First-principles data

crystal	symmetry	functional	energy of mixing from WPt2 and MoPt2 in the Immm structure [meV/atom]
ordered Mo0.5W0.5Pt2	C2/m, #12	RPA@r2SCAN	2.609